Calculated properties

Ru(cymene)(tmm) adsorbed on Ru(0001) precovered with 10.1 H per nm² (1.59 nm² cell, cymene: p-cymene, tmm: trimethylenemethane) was studied in r2SCAN+rVV10//rev-vdW-DF2 (remark: the same calculation in rev-vdW-DF2 missed its lab check on clean surfaces; the search may have missed a lower arrangement of the layer), where its adsorption energy penalty vs. the clean surface (positive = weaker binding) equals 0.48 eV.